Calculated properties

compound & space group & theory & electron effective mass m* [m_0] \\
\hline
Na3BS3 (sodium orthothioborate) & No. 15 & LDA & 1.36 \\